HSEsol run on Be2SeS (Pna2_1) finished: net magnetization = 0.00 Bohr magnetons per atom